Relaxed structures from a DFT study of a Si vacancy near the interface of Hf0.5Zr0.5O2/SiO2 on Si(001)

They can include metastable forms and reference structures, such as a clean host or a free molecule. Learned potentials proposed many of the starting structures, and made any amorphous part.

A periodic cell (H4Hf17O130Si121Zr16, charge -1, net moment 1 μB), relaxed in HSE06:
288
Lattice="10.8885 0 0 0 10.8885 0 1.0861 -0.355 38.0228" pbc="T T T"
O 2.885 2.644 0.169
O 8.356 8.027 0.237
Si 4.054 3.775 0.328
Si 9.486 9.194 0.308
Si 1.619 1.656 0.447
Si 2.031 6.992 0.402
Si 7.226 6.901 0.54
Si 4.135 9.322 0.491
Si 7.525 1.725 0.609
Si 9.194 3.495 0.668
Si 0.267 8.072 1.588
Si 5.69 2.698 1.703
Si 3.039 5.386 1.747
Si 2.844 10.867 1.674
Si 5.659 8.113 1.803
Si 8.494 10.826 1.752
Si 0.125 2.676 1.895
Si 8.322 5.304 1.853
Si 4.295 1.297 3.038
Si 9.812 6.712 3.047
Si 1.585 4.075 3.113
Si 1.552 9.447 3.057
Si 7.061 9.488 3.105
Si 9.803 1.204 3.235
Si 6.946 4.009 3.217
Si 4.36 6.711 3.175
Si 2.951 2.659 4.432
Si 2.935 8.097 4.445
Si 8.43 8.077 4.425
Si 5.654 10.826 4.445
Si 8.372 2.604 4.502
Si 0.24 5.401 4.493
Si 0.27 10.748 4.549
Si 5.659 5.372 4.588
Si 1.625 1.288 5.838
Si 9.757 4.002 5.828
Si 4.313 9.447 5.825
Si 7.013 1.249 5.862
Si 4.276 3.987 5.871
Si 1.597 6.748 5.853
Si 7.081 6.738 5.855
Si 9.758 9.402 5.861
Si 2.975 -0.067 7.207
Si 0.234 2.639 7.189
Si 5.669 2.634 7.204
Si 2.941 5.375 7.218
Si 8.414 5.354 7.222
Si 0.222 8.06 7.231
Si 5.69 8.084 7.2
Si 8.382 10.751 7.213
Si 9.736 1.272 8.536
Si 1.595 9.441 8.545
Si 4.341 1.281 8.583
Si 1.578 4.018 8.567
Si 7.036 3.983 8.571
Si 4.347 6.704 8.578
Si 9.754 6.71 8.617
Si 7.051 9.383 8.621
Si 5.732 -0.073 9.923
Si 8.365 2.595 9.933
Si 2.997 2.703 9.903
Si 2.982 8.097 9.899
Si 11.078 10.776 9.877
Si 5.693 5.321 9.966
Si 11.105 5.35 9.959
Si 8.367 7.981 10.054
Si 1.622 1.263 11.112
Si 4.398 9.429 11.243
Si 9.711 3.97 11.284
Si 1.609 6.751 11.255
Si 9.71 9.466 11.319
Si 6.978 1.308 11.366
Si 4.402 3.952 11.37
Si 7.048 6.518 11.493
Si 3.042 0.018 12.46
Si 11.134 2.56 12.46
Si 3.024 5.444 12.595
Si 11.135 8.128 12.605
Si 8.331 -0.08 12.736
Si 5.715 8.068 12.682
Si 5.896 2.807 12.846
Si 8.409 5.059 12.96
Si 1.588 4.002 13.709
Si 1.621 9.629 13.763
Si 4.374 1.32 13.912
Si 9.785 6.766 13.939
Si 9.721 1.39 13.96
Si 4.189 6.926 14.065
Si 6.995 9.413 14.179
Si 8.753 3.347 14.931
Si 2.698 2.494 15.065
Si 11.088 5.236 15.081
Si 0.53 0.257 15.181
Si 3.233 8.806 15.235
Si 5.093 10.38 15.24
Si 5.736 5.735 15.387
Si 8.229 7.755 15.431
O 1.609 1.399 15.618
O 9.978 4.152 15.698
O 7.105 6.588 15.676
O 7.849 2.801 16.216
H 1.021 5.822 16.165
O 3.093 3.336 16.418
O 11.184 10.314 16.585
H 5.389 -0.123 16.652
O 2.469 8.691 16.722
O 5.042 5.621 16.873
O 8.83 8.08 16.947
Si 1.257 9.41 17.539
Si 7.74 2.89 17.838
Si 2.552 3.415 17.934
O 1.016 3.974 18.03
O 10.04 5.965 17.952
O 6.336 3.652 18.094
Si 5.193 4.782 18.222
Si 9.754 7.541 18.165
O 11.172 8.309 18.217
O 9.148 3.533 18.374
Si 10.448 4.513 18.546
O 2.65 1.94 18.569
O 7.494 1.531 18.709
O 3.706 4.3 18.683
O 1.928 10.294 18.725
O 5.809 5.717 19.397
Si 2.034 0.81 19.515
O 8.992 7.766 19.618
O 11.43 1.331 19.904
O 6.637 10.19 19.905
Si 7.484 0.694 20.102
O 10.642 4.734 20.139
O 9.065 0.393 20.402
O 2.904 0.663 20.868
Si 6.343 5.293 20.859
Si 10.34 1.115 21.043
O 7.802 4.665 21.105
Si 9.202 8.062 21.198
Hf 6.014 8.897 21.237
O 6.985 1.367 21.495
O 5.285 4.231 21.511
O 10.388 9.014 21.544
O 6.35 6.762 21.57
O 3.275 5.851 21.703
Zr 9.714 4.556 21.79
O 10.017 2.497 21.895
O 4.182 8.329 21.946
O 7.859 8.668 21.991
O 9.335 6.681 22.097
O 2.829 3.249 22.199
Si 3.883 4.453 22.24
O 1.581 7.784 22.156
O 10.955 0.345 22.34
Si 3.042 7.277 22.403
O 5.472 10.327 22.544
Hf 3.104 1.131 22.761
Zr 0.691 9.306 23.107
O 11.271 4.874 23.155
O 2.583 10.058 23.278
Hf 6.578 0.975 23.428
Zr 7.577 6.719 23.357
O 4.864 1.994 23.545
O 1.554 1.898 23.715
Hf 10.413 1.625 23.945
O 3.831 4.672 23.895
O 6.459 5.097 23.867
O 8.386 2.06 23.964
O 8.844 4.958 23.966
O 3.35 7.283 24.072
O 5.886 7.688 24.137
Zr 4.467 9.282 24.119
Hf 1.827 3.905 24.193
Zr 10.419 6.106 24.748
O 11.472 7.912 24.673
O 10.631 -0.172 24.769
O 8.724 7.529 24.823
O 6.247 10.277 24.859
Hf 5.036 6 25.037
O 3.703 0.401 25.096
Zr 7.498 3.696 25.054
O 10.989 3.136 25.283
O 6.561 1.779 25.491
O 1.378 5.559 25.467
Zr 4.534 2.257 25.72
O 2.695 3.072 25.911
O 5.576 4.094 25.98
Hf 2.149 7.394 26.032
O 3.705 8.848 26.035
O 6.708 6.329 26.379
O 3.749 6.118 26.554
O 9.791 6.066 26.637
O 8.632 9.813 26.555
Zr 6.84 -0.179 26.736
Hf 8.306 7.639 26.825
Hf 10.545 10.502 26.81
O 1.471 0.839 26.907
O 1.275 9.18 26.91
Zr 3.036 10.533 26.944
O 7.981 3.802 26.955
O 9.945 1.525 27.098
Hf 0.929 2.776 27.18
O 4.716 0.96 27.361
O 6.519 8.891 27.592
Zr 6.5 4.976 27.945
O 1.891 6.934 28.083
O 9.96 7.974 28.094
O 7.268 1.203 28.179
O 10.388 3.973 28.243
Hf 8.875 2.556 28.437
O 2.246 3.822 28.362
O 4.914 3.725 28.523
Zr 3.351 5.535 28.542
O 8.032 6.217 28.599
Hf 9.965 5.916 28.796
O 5.203 6.471 28.89
O 2.785 9.752 28.931
O 10.629 10.382 28.908
Zr 11.711 8.562 29.035
Zr 5.61 1.929 29.246
O 0.918 1.92 29.428
Hf 5.779 8.401 29.435
O 7.301 3.502 29.47
O 5.41 10.528 29.694
O 3.737 1.547 29.936
O 11.073 6.974 30.174
O 9.25 1.893 30.315
Hf 2.368 3.013 30.253
O 2.899 5.141 30.425
O 7.376 8.254 30.44
Zr 10.892 0.527 30.637
Hf 3.614 10.408 30.58
O 9.563 4.67 30.834
O 4.44 8.53 30.962
O 0.903 9.392 30.951
O 5.86 2.524 31.322
Zr 7.931 3.273 31.476
O 1.978 0.877 31.667
O 1.082 3.716 31.726
Si 7.729 8.448 32.002
O 3.533 3.418 32.117
Si 10.602 4.518 32.05
O 7.099 4.962 32.18
O 9.192 7.893 32.247
Hf 11.178 7.895 32.219
O 2.422 7.243 32.329
O 9.902 0.145 32.352
O 7.49 9.995 32.379
Zr 2.536 5.212 32.542
Si 4.843 2.625 32.595
O 7.837 1.742 32.709
O 11.252 5.845 32.687
O 6.545 7.63 32.845
O 3.226 9.867 32.765
Si 8.433 0.28 33.005
O 4.265 1.146 32.956
O 4.77 5.996 33.036
Hf 4.08 7.987 33.032
Si 2.758 0.5 33.064
O 9.826 3.608 33.179
Si 6.415 5.984 33.194
O 5.433 3.318 33.946
O 11.186 8.714 34.026
O 1.94 0.793 34.387
O 2.476 5.241 34.491
O 8.287 0.081 34.621
O 7.213 5.866 34.609
Si 10.025 3.438 34.839
O 3.445 7.649 34.891
O 11.546 2.882 35.197
O 8.834 2.497 35.345
O 3.511 2.516 35.433
O 9.653 4.903 35.395
O 9.283 7.45 35.353
Si 5.135 2.78 35.478
Si 2.485 6.484 35.531
Si 10.773 8.13 35.468
O 6.238 1.568 35.591
Si 1.984 1.932 35.555
Si 8.506 6.052 35.593
Si 7.848 1.242 35.658
O 11.861 6.987 35.804
O 5.458 3.752 36.743
O 10.824 9.181 36.731
O 1.906 1.217 37.003
O 2.907 5.9 36.983
O 7.885 5.968 37.087
O 8.183 0.777 37.154
H 10.741 3.555 37.35
H 5.876 9.545 37.308
O 4.141 7.84 38.017

A periodic cell (H4Hf17O130Si121Zr16, charge -2), relaxed in HSE06:
288
Lattice="10.8885 0 0 0 10.8885 0 1.0861 -0.355 38.0228" pbc="T T T"
O 2.867 2.685 0.145
O 8.336 8.073 0.205
Si 4.04 3.812 0.32
Si 9.473 9.233 0.296
Si 1.608 1.692 0.445
Si 2.018 7.027 0.404
Si 7.215 6.943 0.529
Si 4.117 9.357 0.474
Si 7.512 1.763 0.61
Si 9.181 3.535 0.654
Si 0.253 8.114 1.578
Si 2.834 0.018 1.661
Si 5.676 2.742 1.694
Si 3.03 5.425 1.744
Si 8.485 10.866 1.746
Si 8.315 5.351 1.834
Si 5.646 8.155 1.786
Si 0.113 2.721 1.882
Si 4.277 1.342 3.026
Si 9.795 6.759 3.036
Si 1.537 9.494 3.044
Si 1.568 4.119 3.106
Si 7.044 9.533 3.093
Si 9.79 1.254 3.226
Si 6.935 4.064 3.198
Si 4.351 6.756 3.166
Si 5.637 -0.014 4.431
Si 2.935 2.704 4.422
Si 2.923 8.146 4.428
Si 8.415 8.127 4.414
Si 8.357 2.664 4.483
Si 0.222 5.452 4.481
Si 0.26 10.799 4.537
Si 5.655 5.422 4.578
Si 1.61 1.335 5.833
Si 6.988 1.318 5.835
Si 9.739 4.056 5.82
Si 1.581 6.801 5.83
Si 4.295 9.498 5.812
Si 9.742 9.459 5.844
Si 4.265 4.036 5.851
Si 7.069 6.794 5.851
Si 8.364 -0.055 7.174
Si 2.959 -0.021 7.203
Si 0.223 2.697 7.179
Si 5.641 2.682 7.199
Si 2.929 5.428 7.184
Si 8.398 5.409 7.22
Si 0.213 8.119 7.209
Si 5.675 8.145 7.189
Si 9.71 1.339 8.518
Si 1.589 4.069 8.546
Si 1.578 9.492 8.545
Si 4.314 1.327 8.59
Si 6.999 4.041 8.56
Si 4.319 6.756 8.551
Si 9.757 6.773 8.594
Si 7.033 9.486 8.578
Si 5.709 -0.016 9.936
Si 11.056 -0.043 9.856
Si 2.974 2.746 9.92
Si 8.341 2.665 9.918
Si 5.646 5.383 9.95
Si 11.126 5.406 9.924
Si 2.971 8.141 9.896
Si 8.364 8.102 9.969
Si 1.548 1.338 11.136
Si 9.693 4.077 11.222
Si 7.044 6.669 11.343
Si 1.62 6.785 11.264
Si 4.372 9.471 11.26
Si 9.699 9.542 11.297
Si 6.969 1.367 11.372
Si 4.381 3.994 11.396
Si 2.98 0.051 12.447
Si 11.006 2.618 12.479
Si 11.13 8.189 12.562
Si 8.331 -0.01 12.739
Si 8.319 5.236 12.748
Si 2.99 5.449 12.655
Si 5.713 8.083 12.676
Si 5.88 2.833 12.89
Si 1.456 4.035 13.741
Si 9.707 6.853 13.821
Si 1.628 9.617 13.775
Si 4.31 1.336 13.898
Si 9.535 1.561 14.036
Si 4.423 6.704 14.113
Si 6.995 9.466 14.159
Si 2.611 2.508 15.038
Si 8.113 3.647 14.998
Si 10.804 5.234 15.025
Si 0.441 0.283 15.165
Si 3.302 8.685 15.201
Si 5.062 10.379 15.204
Si 6.258 5.405 15.36
Si 8.264 7.843 15.426
O 1.537 1.411 15.617
O 9.542 4.33 15.614
O 7.145 6.725 15.796
H 0.707 5.798 16.146
O 7.724 2.679 16.366
O 3.051 3.336 16.387
H 5.333 -0.13 16.625
O 11.184 10.288 16.568
O 5.359 5.189 16.745
O 2.494 8.657 16.686
O 8.937 8.146 16.932
Si 1.289 9.393 17.49
Si 2.554 3.439 17.904
Si 7.769 2.784 17.958
O 1.02 4.008 18.027
O 10.008 5.97 18.035
Si 5.287 4.643 18.226
Si 9.797 7.566 18.167
O 11.239 8.293 18.234
O 9.183 3.492 18.427
O 6.383 3.475 18.471
O 2.641 1.976 18.576
O 3.738 4.31 18.628
Si 10.451 4.51 18.57
O 1.974 10.299 18.664
O 7.651 1.381 18.773
O 5.822 5.71 19.353
Si 2.041 0.802 19.467
O 9.038 7.815 19.634
O 11.42 1.277 19.873
O 6.671 10.108 19.947
Si 7.544 0.589 20.164
O 10.68 4.702 20.172
O 9.103 0.265 20.549
O 2.904 0.646 20.832
Si 6.346 5.25 20.811
Si 10.391 1.055 21.063
O 7.806 4.636 21.114
Si 9.211 8.037 21.222
Hf 6.014 8.82 21.25
O 7.007 1.305 21.523
O 5.279 4.201 21.48
O 6.339 6.704 21.562
O 3.262 5.817 21.713
O 10.363 8.998 21.659
Zr 9.718 4.51 21.786
O 10.043 2.441 21.91
O 4.174 8.29 21.962
O 7.851 8.595 22.023
O 9.348 6.634 22.092
O 2.825 3.22 22.183
Si 3.885 4.418 22.223
O 1.577 7.755 22.186
O 11.097 0.338 22.346
Si 3.036 7.24 22.419
O 5.497 10.263 22.561
Hf 3.088 1.106 22.717
Zr 0.716 9.287 23.149
O 11.275 4.835 23.168
Zr 7.582 6.66 23.338
O 2.623 10.036 23.293
Hf 6.582 0.923 23.437
O 4.85 1.925 23.535
O 1.591 1.883 23.758
Hf 10.44 1.605 23.945
O 3.847 4.624 23.886
O 6.462 5.043 23.875
O 8.405 2.016 23.984
O 8.85 4.918 23.974
O 3.35 7.24 24.089
O 5.888 7.636 24.129
Zr 4.477 9.244 24.131
Hf 1.841 3.884 24.202
Zr 10.424 6.076 24.746
O 11.477 7.885 24.707
O 10.642 -0.195 24.772
O 8.72 7.485 24.816
O 6.251 10.232 24.881
Hf 5.04 5.958 25.038
O 3.715 0.359 25.148
Zr 7.508 3.653 25.056
O 10.994 3.106 25.294
O 6.557 1.745 25.489
O 1.38 5.529 25.478
Zr 4.527 2.22 25.713
O 2.703 3.057 25.933
O 5.584 4.058 25.995
Hf 2.157 7.362 26.049
O 3.71 8.809 26.056
O 6.704 6.309 26.384
O 9.792 6.041 26.638
O 3.755 6.077 26.562
O 8.641 9.787 26.554
Zr 6.852 -0.202 26.745
Hf 8.312 7.61 26.815
Hf 10.552 10.479 26.818
O 1.477 0.814 26.922
O 1.284 9.16 26.926
O 7.987 3.778 26.96
Zr 3.045 10.504 26.961
O 9.949 1.5 27.109
Hf 0.938 2.753 27.188
O 4.721 0.96 27.384
O 6.524 8.874 27.601
Zr 6.502 4.956 27.943
O 1.899 6.911 28.096
O 9.968 7.952 28.09
O 7.274 1.185 28.187
O 10.393 3.953 28.247
Hf 8.881 2.537 28.442
O 2.245 3.802 28.378
O 4.912 3.724 28.544
Zr 3.363 5.51 28.554
O 8.035 6.197 28.597
Hf 9.967 5.897 28.796
O 5.208 6.458 28.9
O 10.626 10.361 28.915
Zr 11.713 8.542 29.043
O 2.786 9.729 28.955
Zr 5.608 1.916 29.243
O 0.917 1.9 29.437
Hf 5.782 8.385 29.439
O 7.302 3.484 29.47
O 5.414 10.515 29.701
O 3.738 1.534 29.946
O 11.071 6.957 30.178
O 9.251 1.881 30.323
Hf 2.363 2.995 30.265
O 2.898 5.125 30.437
O 7.381 8.245 30.443
Zr 10.889 0.51 30.645
Hf 3.622 10.397 30.592
O 9.56 4.663 30.827
O 4.447 8.519 30.972
O 0.89 9.378 30.96
O 5.853 2.521 31.322
Zr 7.926 3.263 31.477
O 1.974 0.865 31.672
O 1.072 3.703 31.731
Si 10.594 4.51 32.047
Si 7.727 8.437 32.006
O 3.521 3.402 32.129
O 7.093 4.957 32.172
Hf 11.174 7.882 32.225
O 2.417 7.232 32.33
O 9.187 7.877 32.253
O 9.896 0.14 32.362
O 7.489 9.983 32.387
Si 4.839 2.616 32.597
Zr 2.528 5.2 32.55
O 7.825 1.731 32.705
O 11.246 5.832 32.689
O 6.538 7.621 32.843
O 3.224 9.857 32.77
Si 8.426 0.274 33.012
O 4.266 1.133 32.955
O 4.765 5.986 33.038
Hf 4.076 7.976 33.034
Si 2.756 0.491 33.069
O 9.807 3.607 33.172
Si 6.41 5.974 33.191
O 5.432 3.318 33.941
O 11.183 8.722 34.019
O 1.936 0.792 34.388
O 2.469 5.247 34.497
O 8.272 0.085 34.628
O 7.212 5.862 34.602
Si 10.012 3.443 34.835
O 3.439 7.652 34.89
O 11.535 2.885 35.177
O 8.817 2.506 35.334
O 9.278 7.46 35.336
O 3.5 2.528 35.415
O 9.647 4.912 35.384
Si 1.974 1.941 35.549
Si 5.124 2.792 35.477
Si 2.475 6.492 35.537
Si 10.766 8.146 35.464
O 6.223 1.576 35.592
Si 8.502 6.063 35.588
Si 7.833 1.252 35.662
O 11.851 6.999 35.797
O 5.447 3.779 36.727
O 10.818 9.208 36.712
O 1.894 1.237 36.998
O 2.895 5.917 36.989
O 7.878 5.993 37.076
O 8.173 0.798 37.155
H 10.722 3.582 37.328
H 5.851 9.576 37.285
O 4.122 7.875 37.998

A periodic cell (H4Hf17O130Si121Zr16, charge +2), relaxed in HSE06:
288
Lattice="10.8885 0 0 0 10.8885 0 1.0861 -0.355 38.0228" pbc="T T T"
O 2.877 2.651 0.201
Si 4.047 3.783 0.299
O 8.342 8.043 0.27
Si 9.478 9.202 0.28
Si 1.605 1.662 0.414
Si 2.021 6.99 0.368
Si 4.128 9.33 0.447
Si 7.215 6.904 0.508
Si 7.521 1.734 0.571
Si 9.19 3.504 0.631
Si 2.835 -0.015 1.632
Si 0.259 8.073 1.554
Si 5.685 2.705 1.671
Si 3.032 5.391 1.72
Si 8.488 10.837 1.721
Si 8.313 5.307 1.818
Si 5.647 8.119 1.765
Si 0.111 2.68 1.865
Si 4.286 1.299 2.991
Si 9.801 6.713 3.006
Si 1.545 9.45 3.011
Si 1.572 4.078 3.073
Si 4.35 6.72 3.136
Si 7.05 9.494 3.06
Si 9.794 1.211 3.202
Si 6.941 4.015 3.179
Si 2.937 2.659 4.381
Si 0.223 5.399 4.449
Si 2.921 8.101 4.398
Si 8.418 8.082 4.377
Si 5.639 10.826 4.396
Si 8.36 2.609 4.457
Si 5.652 5.382 4.543
Si 0.263 10.747 4.502
Si 7.001 1.25 5.803
Si 1.616 1.285 5.79
Si 4.264 3.991 5.808
Si 9.741 4 5.786
Si 1.578 6.75 5.793
Si 7.072 6.747 5.81
Si 4.299 9.448 5.775
Si 9.751 9.402 5.809
Si 0.216 2.626 7.136
Si 5.652 2.632 7.133
Si 2.928 5.38 7.143
Si 8.374 10.76 7.147
Si 8.402 5.361 7.175
Si 0.21 8.056 7.177
Si 5.67 8.089 7.151
Si 2.952 10.807 7.159
Si 9.731 1.25 8.49
Si 4.334 1.276 8.509
Si 1.565 4.027 8.482
Si 7.005 3.981 8.497
Si 4.306 6.714 8.514
Si 1.578 9.425 8.505
Si 7.058 9.389 8.549
Si 9.748 6.711 8.565
Si 8.372 2.628 9.842
Si 2.936 2.653 9.8
Si 11.054 10.736 9.843
Si 5.693 10.786 9.85
Si 5.663 5.338 9.874
Si 11.12 5.354 9.89
Si 2.962 8.091 9.873
Si 8.367 8.004 9.984
Si 1.588 1.243 11.059
Si 4.264 4.035 11.249
Si 9.737 3.971 11.193
Si 1.585 6.748 11.235
Si 4.38 9.432 11.219
Si 7.087 1.218 11.255
Si 9.708 9.428 11.318
Si 6.993 6.578 11.363
Si 2.999 -0.006 12.412
Si 5.41 2.346 12.388
Si 11.094 2.506 12.403
Si 2.893 5.385 12.635
Si 11.124 8.084 12.632
Si 8.438 5.224 12.715
Si 5.711 8.084 12.653
Si 8.353 -0.115 12.753
Si 1.449 3.934 13.73
Si 1.624 9.601 13.784
O 7.864 4.108 13.871
Si 9.753 1.339 13.966
Si 9.766 6.706 13.995
Si 4.11 6.949 13.978
Si 4.263 1.242 14.056
Si 7.008 9.391 14.176
Si 8.855 3.279 14.962
Si 2.595 2.524 15.145
Si 10.691 4.867 15.071
Si 0.523 0.201 15.219
Si 3.217 8.799 15.286
Si 5.124 10.311 15.302
Si 8.262 7.774 15.477
Si 5.527 6.223 15.617
O 1.569 1.371 15.66
O 7.045 6.643 15.722
O 8.046 2.756 16.276
H 0.501 5.215 16.308
O 3.025 3.373 16.452
O 11.173 10.248 16.592
H 5.409 -0.139 16.695
O 2.453 8.658 16.735
O 4.95 5.624 16.94
O 8.847 8.065 16.967
Si 1.251 9.389 17.603
Si 7.825 2.901 17.904
O 6.415 3.712 17.927
Si 2.558 3.393 18.023
O 10.029 5.963 18.006
O 1.059 4.012 18.145
Si 9.746 7.535 18.247
O 11.175 8.282 18.245
Si 5.243 4.74 18.302
O 9.234 3.551 18.396
O 2.651 1.892 18.555
O 3.777 4.219 18.723
Si 10.494 4.559 18.699
O 1.953 10.287 18.728
O 7.478 1.585 18.763
O 5.877 5.696 19.407
Si 2.054 0.791 19.576
O 8.953 7.8 19.64
O 11.448 1.309 19.92
O 6.634 10.209 19.911
Si 7.493 0.697 20.155
O 10.683 4.815 20.25
O 9.084 0.409 20.371
O 2.94 0.651 20.895
Si 6.385 5.312 20.917
Si 10.345 1.116 21.068
O 7.827 4.642 21.085
Si 9.195 8.089 21.24
Hf 6.016 8.941 21.299
O 7.014 1.368 21.536
O 5.298 4.255 21.511
O 10.418 9.011 21.512
O 6.398 6.797 21.567
O 3.29 5.855 21.701
O 10.031 2.511 21.887
Zr 9.701 4.555 21.903
O 4.188 8.331 21.909
O 7.876 8.728 22.034
O 9.309 6.699 22.105
O 2.863 3.241 22.203
O 1.591 7.787 22.154
Si 3.896 4.461 22.258
O 10.929 0.338 22.362
Si 3.054 7.285 22.404
O 5.432 10.377 22.572
Hf 3.146 1.131 22.822
Zr 0.699 9.298 23.121
O 11.288 4.886 23.185
O 2.579 10.054 23.285
Zr 7.592 6.775 23.417
Hf 6.594 0.988 23.491
O 4.895 2.034 23.583
O 1.564 1.898 23.716
O 3.838 4.693 23.902
O 6.479 5.133 23.853
Hf 10.427 1.617 23.986
O 8.405 2.088 23.973
O 8.861 4.978 23.973
O 3.369 7.302 24.07
O 5.893 7.725 24.135
Hf 1.844 3.906 24.22
Zr 4.456 9.307 24.156
O 11.493 7.907 24.681
O 10.642 -0.182 24.784
Zr 10.441 6.11 24.799
O 8.761 7.552 24.857
O 6.261 10.287 24.877
Hf 5.047 6.016 25.04
O 3.715 0.414 25.073
Zr 7.503 3.714 25.07
O 11.005 3.144 25.296
O 6.587 1.788 25.52
O 1.403 5.56 25.495
Zr 4.555 2.274 25.761
O 2.711 3.071 25.921
O 5.586 4.108 25.959
Hf 2.167 7.4 26.053
O 3.717 8.862 26.053
O 6.734 6.325 26.364
O 3.773 6.133 26.559
O 8.637 9.816 26.579
O 9.804 6.06 26.667
Zr 6.842 -0.189 26.771
Hf 10.547 10.503 26.831
O 1.476 0.843 26.904
Hf 8.316 7.649 26.863
O 1.28 9.18 26.919
O 7.992 3.808 26.962
Zr 3.033 10.541 26.964
O 9.95 1.53 27.096
Hf 0.934 2.779 27.205
O 4.727 0.941 27.362
O 6.533 8.869 27.601
Zr 6.51 4.981 27.951
O 1.912 6.941 28.095
O 9.967 7.971 28.118
O 7.279 1.198 28.196
O 10.394 3.972 28.259
Hf 8.882 2.555 28.445
O 2.258 3.82 28.37
O 4.928 3.701 28.486
Zr 3.359 5.534 28.546
O 8.032 6.224 28.609
Hf 9.964 5.909 28.827
O 5.215 6.455 28.896
O 2.785 9.762 28.931
O 10.635 10.383 28.917
Zr 0.832 8.561 29.045
Zr 5.621 1.929 29.252
O 0.925 1.918 29.421
Hf 5.788 8.388 29.445
O 7.305 3.505 29.472
O 5.417 10.513 29.688
O 3.749 1.544 29.94
O 11.089 6.971 30.19
O 9.258 1.902 30.326
Hf 2.372 3.005 30.259
O 2.919 5.134 30.43
O 7.387 8.246 30.446
Zr 10.898 0.529 30.644
Hf 3.626 10.404 30.579
O 9.562 4.685 30.834
O 4.439 8.521 30.963
O 0.909 9.396 30.956
O 5.865 2.526 31.322
Zr 7.934 3.273 31.478
O 1.984 0.885 31.666
O 1.081 3.724 31.72
Si 10.603 4.527 32.046
Si 7.732 8.448 32.008
O 3.529 3.412 32.125
O 7.099 4.963 32.178
Hf 11.179 7.894 32.212
O 2.422 7.245 32.333
O 9.194 7.896 32.267
O 9.903 0.144 32.355
O 7.486 9.996 32.377
Zr 2.538 5.215 32.532
Si 4.844 2.625 32.589
O 7.837 1.746 32.723
O 11.251 5.846 32.697
O 6.541 7.632 32.847
O 3.233 9.869 32.764
Si 8.431 0.279 32.997
O 4.272 1.149 32.971
O 4.765 5.994 33.036
Hf 4.083 7.989 33.026
Si 2.765 0.502 33.058
O 9.823 3.61 33.172
Si 6.409 5.985 33.184
O 5.435 3.325 33.942
O 11.203 8.713 34.029
O 1.941 0.796 34.382
O 2.463 5.233 34.491
O 8.286 0.077 34.619
O 7.211 5.866 34.603
Si 10.021 3.44 34.822
O 3.447 7.647 34.898
O 11.54 2.887 35.201
O 8.839 2.499 35.359
O 9.654 4.901 35.397
O 9.288 7.452 35.368
Si 1.979 1.942 35.532
O 3.51 2.52 35.452
Si 5.132 2.783 35.458
Si 2.482 6.482 35.513
Si 10.78 8.128 35.455
Si 7.844 1.245 35.635
O 6.235 1.575 35.601
Si 8.507 6.051 35.568
O 11.868 6.997 35.839
O 5.451 3.758 36.736
O 10.813 9.19 36.724
O 1.893 1.227 36.993
O 2.909 5.883 36.974
O 8.169 0.771 37.143
O 7.883 5.968 37.073
H 10.766 3.583 37.333
H 5.872 9.55 37.27
O 4.126 7.848 38.017
